Calculations on W3Nb5 (No. 123) with GGA-PBEsol yield a softest optical mode frequency at q = 0 (negative if unstable) of 48.61 cm⁻¹.
With PET-OMat-S (machine-learned potential), we obtain for RuTi3 (No. 225) a softest optical mode frequency at q = 0 (negative if unstable) of 152.9 cm⁻¹.